Simulation summary

Q: What does MACE-MPA-0 (machine-learned potential) give for IrAl in P3m1, no. 156 (-1% biaxial strain in the (0001) plane)?
A: The strain-induced change in total energy is 3.073 meV per atom and the average in-plane stress (σ_xx + σ_yy)/2 (tensile > 0) is -3.470 GPa.

Task: estimate the PBEsol result for CaIn2Si2 in P4mm, no. 99 (+1.5% uniaxial strain along [001]).
Answer: strain-induced change in total energy 0.835 meV per atom and uniaxial normal stress (compression negative) 0.828 GPa

Task: estimate the MACE-MPA-0 (machine-learned potential) result for a sheet of BiInSe3 (+1.5% biaxial strain in its plane).
Answer: strain-induced change in total energy 3.472 meV per atom and mean in-plane stress (σ_xx + σ_yy)/2 (negative in compression) 1.245 N/m

Task: estimate the MACE-MPA-0 (machine-learned potential) result for InGaAl2O6 in R3, no. 146 (-2% biaxial strain in the (10-10) plane).
Answer: strain-induced change in total energy 8.831 meV per atom and average in-plane stress (σ_xx + σ_yy)/2 (tensile > 0) -7.216 GPa

Task: estimate the PBEsol result for HgMgSeTe in R3m (+6.75% shear strain between [11-20] and [0001]).
Answer: strain-induced change in total energy 4.833 meV per atom and σ_shear 0.753 GPa

Task: estimate the MACE-MPA-0 (machine-learned potential) result for PdNi3 in Cmmm, no. 65 (-2.4% biaxial strain in the (100) plane).
Answer: strain-induced change in total energy 16.18 meV per atom and average in-plane stress (σ_xx + σ_yy)/2 (tensile > 0) -8.990 GPa

Task: estimate the MACE-MPA-0+D3(BJ) (machine-learned potential) result for Al4SbP3 in P-43m, no. 215 (+2% uniaxial strain along [001]).
Answer: strain-induced change in total energy 1.897 meV per atom and uniaxial normal stress (compression negative) 1.433 GPa

Q: What does PBE give for Ge9Si5 in R3m, no. 160 (+1.6% biaxial strain in the (0001) plane, other dimensions held)?
A: The strain-induced change in total energy is 6.366 meV per atom and the average in-plane stress (σ_xx + σ_yy)/2 (tensile > 0) is 2.710 GPa.

Task: estimate the PBE result for Na3HfF8 in Cmcm, no. 63 (-3% biaxial strain in the (010) plane).
Answer: strain-induced change in total energy 7.699 meV per atom and average in-plane stress (σ_xx + σ_yy)/2 (tensile > 0) -2.295 GPa

Task: estimate the PBE result for 413 MAX phase Ti4AlN3 (-1.2% uniaxial strain along [11-20]).
Answer: strain-induced change in total energy 1.787 meV per atom and uniaxial normal stress (compression negative) -4.122 GPa

Q: What does MACE-MPA-0 (machine-learned potential) give for CoNiCu2 in Pmm2, no. 25 (+2% uniaxial strain along [100])?
A: The strain-induced change in total energy is 2.401 meV per atom and the uniaxial normal stress (compression negative) is 3.247 GPa.

Task: estimate the GFN1-xTB (tight binding) result for SnSi3Ge4 in Amm2, no. 38 (-1.2% uniaxial strain along [010]).
Answer: strain-induced change in total energy 0.975 meV per atom and uniaxial normal stress (compression negative) -1.101 GPa

Q: What does PBEsol give for Nb6As5P in C2, no. 5 (+3% biaxial strain in the (001) plane, other dimensions held)?
A: The strain-induced change in total energy is 37.72 meV per atom and the average in-plane stress (σ_xx + σ_yy)/2 (tensile > 0) is 11.40 GPa.

Q: What does MACE-MPA-0 (machine-learned potential) give for SrCaTi2O6 in P4mm, no. 99 (+3.6% biaxial strain in the (001) plane, other dimensions held)?
A: The strain-induced change in total energy is 34.97 meV per atom and the average in-plane stress (σ_xx + σ_yy)/2 (tensile > 0) is 11.54 GPa.

Q: What does PET-OMat-S (machine-learned potential) give for Zn2GeSiN4 in Pc (-0.5% uniaxial strain along [001])?
A: The strain-induced change in total energy is 0.211 meV per atom and the uniaxial normal stress (compression negative) is -1.221 GPa.

Q: What does PBE+D3(BJ) give for TiSn2S3Se3 in P3m1 (-2.4% uniaxial strain along [1-100]) (remark: doubtful: the cells may differ in a second way, such as a distortion that only some of them made, so their differences needn't come from the stated change)?
A: The strain-induced change in total energy is 4.309 meV per atom.

Q: What does PET-OMat-S (machine-learned potential) give for Fe2Co5 in I4/mmm, no. 139 (-1.5% biaxial strain in the (001) plane)?
A: The strain-induced change in total energy is 2.734 meV per atom and the average in-plane stress (σ_xx + σ_yy)/2 (tensile > 0) is -2.829 GPa.

Q: What does MACE-MPA-0 (machine-learned potential) give for Hf4AgCu in C2/m, no. 12 (-1% uniaxial strain along [001])?
A: The strain-induced change in total energy is 0.822 meV per atom and the uniaxial normal stress (compression negative) is -1.332 GPa.

Task: estimate the MEAM (force field) result for FeCoMn2 in F-43m, no. 216 (+1% biaxial strain in the (111) plane).
Answer: strain-induced change in total energy 2.445 meV per atom and average in-plane stress (σ_xx + σ_yy)/2 (tensile > 0) 3.300 GPa

Task: estimate the PBEsol result for rock-salt AlN (+2% uniaxial strain along [111], other dimensions held).
Answer: strain-induced change in total energy 6.417 meV per atom and uniaxial normal stress (compression negative) 13.06 GPa

Q: What does EAM (force field) give for purple plague (AuAl2) (-0.75% uniaxial strain along [001])?
A: The strain-induced change in total energy is -0.146 meV per atom and the uniaxial normal stress (compression negative) is 0.309 GPa.

Q: What does PBEsol give for Cs2SnBrClI4 in I4mm (+3% biaxial strain in the (001) plane, other dimensions held)?
A: The strain-induced change in total energy is 4.468 meV per atom and the average in-plane stress (σ_xx + σ_yy)/2 (tensile > 0) is 0.567 GPa.

Task: estimate the PBE result for ZrSn3S8 in R-3m, no. 166 (+1.6% uniaxial strain along [0001]).
Answer: strain-induced change in total energy 1.333 meV per atom, uniaxial normal stress (compression negative) 1.092 GPa and directionally averaged hole effective mass (harmonic mean) 0.995 m₀

Q: What does MACE-MPA-0 (machine-learned potential) give for KInP2S7 in C2, no. 5 (+1.5% biaxial strain in the (010) plane)?
A: The strain-induced change in total energy is 1.373 meV per atom and the average in-plane stress (σ_xx + σ_yy)/2 (tensile > 0) is 0.543 GPa.